amorphous InGaZnO4 (cooled at 270 K/ps), In atom (bonded to 6 O; to 5 O without the defect; 3.00 Å from the defect) at interstitial H (charge -1; as a hydroxyl; nearest metals In at 2.5 Å, In at 2.5 Å, In at 2.8 Å, Zn at 2.8 Å and In at 3.0 Å) by LAK on r²SCAN geometries (remark: such values missed their lab check, which had only other elements; a learned potential made the glass; metals trap two of the electrons, and in HSE06 such forms are almost never as stable as charge +1) → ¹¹⁵In C_Q 180 MHz